ZnNiSb2F16 (P-1) | r2SCAN+rVV10 | mean atomic volume 13.2 Å³/atom